Calculated properties

Calculations on cubic Fe2MnGa [F-43m] with r²SCAN yield a distance between the nearest iron and gallium atoms of 2.54 angstrom and a distance between the nearest iron and manganese atoms of 2.54 angstrom. With r²SCAN+rVV10, we obtain for triclinic Li2PbPaBr8 [P-1] a distance between the nearest lithium and bromine atoms of 2.49 angstrom, a distance between the nearest protactinium and bromine atoms of 2.77 angstrom and a distance between the nearest lead and bromine atoms of 2.97 angstrom. Calculations on Gd3CO2 [Immm] with r²SCAN yield a distance between the nearest gadolinium and carbon atoms of 2.47 angstrom and a distance between the nearest gadolinium and oxygen atoms of 2.47 angstrom. Calculations on Rb4NpSe5 [I4] with r²SCAN+rVV10 yield a distance between the nearest neptunium and selenium atoms of 2.68 angstrom and a distance between the nearest rubidium and selenium atoms of 3.30 angstrom. With r²SCAN+U, we obtain for orthorhombic Mg3FeO4 [Fmmm] a distance between the nearest magnesium and oxygen atoms of 2.07 angstrom and a distance between the nearest iron and oxygen atoms of 2.12 angstrom. Calculations on monoclinic MgAg3Al [P2_1/c] with r²SCAN yield a distance between the nearest silver and aluminum atoms of 2.74 angstrom and a distance between the nearest magnesium and silver atoms of 2.80 angstrom. Calculations on hexagonal Zr2CoPTe [P6_3/mmc] with r²SCAN yield a distance between the nearest cobalt and phosphorus atoms of 2.19 angstrom, a distance between the nearest zirconium and cobalt atoms of 2.75 angstrom and a distance between the nearest zirconium and tellurium atoms of 3.03 angstrom. With r²SCAN, we obtain for orthorhombic LuNiGe2 [Cmcm] a distance between the nearest nickel and germanium atoms of 2.26 angstrom and a distance between the nearest lutetium and germanium atoms of 3.04 angstrom. Calculations on rhombohedral Y5S4 [R-3m] with r²SCAN yield a distance between the nearest yttrium and sulfur atoms of 2.73 angstrom. Calculations on Ag6AuZn2 [C2/m] with r²SCAN yield a distance between the nearest gold and zinc atoms of 2.64 angstrom and a distance between the nearest silver and zinc atoms of 2.69 angstrom. Calculations on tetragonal Ti4RhCu [P4/mmm] with r²SCAN yield a distance between the nearest titanium and rhodium atoms of 2.67 angstrom and a distance between the nearest titanium and copper atoms of 2.69 angstrom. Calculations on rhombohedral Y2Zr3Zn2 [R3m] with r²SCAN yield a distance between the nearest zirconium and zinc atoms of 2.77 angstrom, a smallest zirconium–zirconium separation d_min of 2.88 angstrom and a distance between the nearest yttrium and zinc atoms of 2.97 angstrom. With r²SCAN, we obtain for monoclinic K3NaPt2O6 [C2/m] a distance between the nearest platinum and oxygen atoms of 2.07 angstrom, a distance between the nearest sodium and oxygen atoms of 2.26 angstrom and a distance between the nearest potassium and oxygen atoms of 2.56 angstrom. Calculations on monoclinic Cu3V4O12 [Cm] with r²SCAN+U yield a distance between the nearest vanadium and oxygen atoms of 1.74 angstrom and a distance between the nearest copper and oxygen atoms of 1.94 angstrom. Calculations on tetragonal MgPd2Ga2 [P4/mbm] with r²SCAN yield a distance between the nearest palladium and gallium atoms of 2.57 angstrom and a distance between the nearest magnesium and palladium atoms of 2.72 angstrom. Calculations on triclinic K2C5O9N8 [P-1] with r²SCAN yield a distance between the nearest oxygen and nitrogen atoms of 1.21 angstrom, a distance between the nearest carbon and nitrogen atoms of 1.31 angstrom, a smallest nitrogen–nitrogen separation d_min of 1.34 angstrom, a distance between the nearest carbon and oxygen atoms of 1.36 angstrom and a distance between the nearest potassium and oxygen atoms of 2.68 angstrom. With r²SCAN+rVV10, we obtain for KNa5Bi2 [P3m1] a distance between the nearest sodium and bismuth atoms of 3.16 angstrom, a smallest sodium–sodium separation d_min of 3.28 angstrom and a distance between the nearest potassium and sodium atoms of 3.37 angstrom. With r²SCAN, we obtain for triclinic NiPt2Sn8 [P-1] a distance between the nearest nickel and tin atoms of 2.51 angstrom and a distance between the nearest platinum and tin atoms of 2.69 angstrom. With r²SCAN+rVV10, we obtain for monoclinic CuCd3Cl8 [C2/m] a distance between the nearest copper and chlorine atoms of 2.29 angstrom and a distance between the nearest cadmium and chlorine atoms of 2.59 angstrom. Calculations on triclinic Ca4Ti4GeSi3O20 [P1] with r²SCAN yield a distance between the nearest silicon and oxygen atoms of 1.63 angstrom, a distance between the nearest germanium and oxygen atoms of 1.75 angstrom, a distance between the nearest titanium and oxygen atoms of 1.83 angstrom and a distance between the nearest calcium and oxygen atoms of 2.25 angstrom. With r²SCAN, we obtain for Ta2MnB2 [P4/mbm] a smallest boron–boron separation d_min of 1.86 angstrom, a distance between the nearest manganese and boron atoms of 2.35 angstrom and a distance between the nearest tantalum and boron atoms of 2.38 angstrom. Calculations on orthorhombic KAgPuTe3 [Cmcm] with r²SCAN+rVV10 yield a distance between the nearest silver and tellurium atoms of 2.76 angstrom, a distance between the nearest plutonium and tellurium atoms of 3.08 angstrom and a distance between the nearest potassium and tellurium atoms of 3.53 angstrom. Calculations on trigonal TlPbRhF6 [P-31c] with r²SCAN yield a distance between the nearest rhodium and fluorine atoms of 1.99 angstrom, a distance between the nearest lead and fluorine atoms of 2.47 angstrom and a distance between the nearest thallium and fluorine atoms of 2.75 angstrom. Calculations on Sc4MgIn3 [Pmma] with r²SCAN yield a distance between the nearest scandium and indium atoms of 3.10 angstrom and a distance between the nearest scandium and magnesium atoms of 3.12 angstrom. Calculations on monoclinic VMo4 [C2/m] with r²SCAN yield a smallest molybdenum–molybdenum separation d_min of 2.65 angstrom and a distance between the nearest vanadium and molybdenum atoms of 2.67 angstrom. With r²SCAN, we obtain for SrCaGaGe [Amm2] a distance between the nearest gallium and germanium atoms of 2.61 angstrom, a distance between the nearest calcium and gallium atoms of 3.20 angstrom and a distance between the nearest strontium and germanium atoms of 3.24 angstrom. With r²SCAN, we obtain for tetragonal La2Ni3AuAs4 [P-4m2] a distance between the nearest nickel and arsenic atoms of 2.39 angstrom, a distance between the nearest gold and arsenic atoms of 2.58 angstrom and a distance between the nearest lanthanum and arsenic atoms of 3.19 angstrom. Calculations on orthorhombic Sc5NiTe2 [Pbam] with r²SCAN yield a distance between the nearest scandium and nickel atoms of 2.46 angstrom and a distance between the nearest scandium and tellurium atoms of 2.93 angstrom. With r²SCAN, we obtain for cubic MgCuAgIn [F-43m] a distance between the nearest silver and indium atoms of 2.82 angstrom, a distance between the nearest copper and indium atoms of 2.82 angstrom and a distance between the nearest magnesium and copper atoms of 2.82 angstrom. With r²SCAN+rVV10, we obtain for tetragonal CsAgBr2 [P4/nmm] a distance between the nearest silver and bromine atoms of 2.61 angstrom and a distance between the nearest cesium and bromine atoms of 3.56 angstrom. Calculations on hexagonal CaLaMg14 [P-6m2] with r²SCAN yield a smallest magnesium–magnesium separation d_min of 3.19 angstrom, a distance between the nearest calcium and magnesium atoms of 3.27 angstrom and a distance between the nearest lanthanum and magnesium atoms of 3.29 angstrom. With r²SCAN+rVV10, we obtain for BaLa2S4 [I-42d] a distance between the nearest lanthanum and sulfur atoms of 2.91 angstrom and a distance between the nearest barium and sulfur atoms of 3.09 angstrom.